First-principles data

We ran rev-vdW-DF2 on bilayer WS2 (0° twist, sliding from AbA BcB to AbA CaC) (at -1% biaxial strain, sites lettered from the bottom, anions in capitals) (remark: not checked against measurements; this method probably binds layers somewhat too strongly) and found that its interlayer binding energy is 22.43 meV/Å², its sliding barrier is 14.72 meV per unit cell and its sliding barrier per area is 1.725 meV/Å².
We ran r2SCAN+rVV10 on a 6-layer stack of WSe2 in AbA BcB AbA CaC AbA BcB stacking (sites lettered from the bottom, anions in capitals) (remark: not checked against measurements) and found that its interlayer binding energy (per interface) is 21.92 meV/Å².
When a 6-layer MoS2 multilayer with the stacking sequence AbA CaC AbA CaC AbA BcB (sites lettered from the bottom, anions in capitals) is calculated with optB86b-vdW (remark: not checked against measurements; this method probably binds layers somewhat too strongly), the interlayer binding energy (per interface) is 25.23 meV/Å².
We ran optB86b-vdW on the AcBbA BcCaB → AcBbA CaAbC slide of an α-In2Se3-type Al2Se3 bilayer, upper layer fourfold side down, lower fourfold side up (sites lettered from the bottom, anions in capitals) (remark: not checked against measurements; sensitive to the choice of valence shells) and found that its interlayer binding energy is 19.14 meV/Å² and its peak interlayer shear stress is 265 MPa.
When a 6-layer stack of BN in Ab Bc Ab Bc Ab Bc stacking (sites lettered from the bottom, anions in capitals) is calculated with rev-vdW-DF2 (remark: not checked against measurements; this method probably binds layers somewhat too strongly), the interlayer binding energy (per interface) is 21.44 meV/Å².